{"compound": "alpha2-AlTi₃", "system": "Mo_{Ti} defect, 1 out of 18", "method": "DFT-PBEsol", "substitutional energy [eV]": 0.2}
{"compound": "monoclinic Ga₅InN₄As₂", "space_group": "Cm", "system": "N_{As}⁰ defect (next to 3 Ga and 1 In), 36-atom supercell", "method": "DFT-r2SCAN", "DOS within ~0.4 eV of EF [states/eV per atom]": 0.034}
{"compound": "monoclinic AgCsTeS₃", "space_group": "P2₁/c", "system": "(001) slab, 12.2 Å thick film", "method": "DFT (LDA)", "electron affinity χ [eV]": 4.2}
{"compound": "orthorhombic GaBiO₃", "space_group": "Pmc2₁", "system": "(010) slab, 17.6 Å thick film", "method": "DFT-HSE06", "theoretical bandgap energy [eV]": 2.5}
{"compound": "tetragonal Zn₁₁Yb", "space_group": "I4₁/amd", "method": "DFT-HSE06", "enthalpy of formation [eV/atom]": -0.2}
{"compound": "monoclinic ZrHfCu₄Se₆", "space_group": "Pm", "method": "PET-OMat-S+D3(BJ) (machine-learned potential)", "enthalpy of formation [eV/atom]": -0.7}
{"compound": "Ir3SeSTe4", "space_group": "Cm", "method": "HSEsol", "DOS within ~0.4 eV of EF [states/eV per atom]": 0.147}
{"compound": "ilmenite NiTiO3", "space_group": "R-3", "system": "Nb substituting for Ti, 1 in 8", "method": "r2SCAN+rVV10", "remark": "not the ground state", "total spin moment ms of the cell [μ_B]": 15, "highest spin moment of any atom [μ_B]": 1.635}
{"compound": "hexagonal Al₂AgPtTi₂", "space_group": "P6̄m2", "system": "(112̄0) slab, 8.8 Å thick film", "method": "optB88-vdW", "workfunction [eV]": 4.7}
{"compound": "Ti3Ga5", "space_group": "Pmmm", "method": "DFT-HSE06", "DOS within ~0.4 eV of EF [states/eV per atom]": 0.362}
{"compound": "hexagonal SnCrO₂", "space_group": "P6₃/mmc", "system": "Sb_{Sn} defect, 1 out of 8", "method": "PBEsol+DMFT", "max. long-lived d moment (PM state) [μ_B]": 2.942, "max. instantaneous d moment [μ_B]": 3.078}
{"compound": "rhombohedral MnB₂GeO₆", "space_group": "R3̄", "method": "B3LYP", "theoretical widest gap in the density of states around EF [eV]": 4.963, "theoretical HOMO-LUMO gap [eV]": 4.963, "highest spin moment of any atom [μ_B]": 4.511}
{"compound": "monoclinic SnHf₄S₁₀", "space_group": "C2/m", "system": "freestanding sheet, 1-layer-thick film", "method": "HSE06+D3", "theoretical direct band gap [eV]": 2.265}
{"compound": "Nb4N5", "space_group": "I4/m", "system": "O substituting for N (5-fold site), 1 in 20", "method": "r2SCAN+D3(BJ)", "DOS within ~0.4 eV of EF [states/eV per atom]": 0.235}
{"compound": "tetragonal SnPdAu₂", "space_group": "I4̄m2", "system": "(100) slab, 8.2 Å thick film", "method": "DFT (LDA)", "workfunction [eV]": 5.0}
{"compound": "LiRuO3", "space_group": "R-3c", "system": "Mg substituting for Li, 1 in 8", "method": "r2SCAN-L", "remark": "doubtful: a missing or small moment may come from starting with too little spin, or none", "DOS within ~0.4 eV of EF [states/eV per atom]": 0.639}
{"compound": "orthorhombic AuScY₂", "space_group": "Imm2", "system": "(100) slab, 3.6 Å thick film", "method": "DFT-r2SCAN", "DOS within ~0.2 eV of EF [states/eV per atom]": 1.755}
{"compound": "SrPtO3", "space_group": "R-3", "system": "(11-20) surface, 11.1 Å film", "method": "r2SCAN+D3(BJ)", "specific surface energy [J m-2]": 1.3}
{"compound": "tetragonal Cu₂HfSi₂", "space_group": "I4/mmm", "system": "(100) slab, 5.5 Å thick film", "method": "DFT-HSE06", "workfunction [eV]": 4.6}
{"compound": "tetragonal Ga₂ZnS₄", "space_group": "P4̄2m", "system": "As_{S} defect, 1 out of 16", "method": "DFT-PBEsol", "theoretical HOMO-LUMO gap [eV]": 0.261}
{"compound": "monoclinic Cr₂Ti₂C₃", "space_group": "C2/m", "system": "(110) slab, 11.3 Å thick film", "method": "HSE12s", "theoretical bandgap energy [eV]": 0.0}
{"compound": "rhombohedral Ac₂SH₄", "space_group": "R3̄m", "system": "V_{Ac}⁰ defect, 49-atom supercell, referenced to the pure elements", "method": "DFT (LDA)", "remark": "doubtful: it includes the strain energy of another functional's geometry", "formation enthalpy [eV]": 8.6}
{"compound": "rhombohedral AlZnSbTe", "space_group": "R3m", "system": "(112̄0) slab, 6.5 Å thick film", "method": "DFT (LDA)", "remark": "doubtful: it includes the strain energy of another functional's geometry", "specific surface energy [J m-2]": 0.6}
{"compound": "monoclinic InCu₈Mg₃", "space_group": "Cm", "system": "V_{Mg}⁰ defect (next to 12 Cu, 1 In and 3 Mg), 36-atom supercell, referenced to the pure elements", "method": "DFT-HSE06", "remark": "doubtful: it includes the strain energy of another functional's geometry", "formation enthalpy [eV]": 1.4}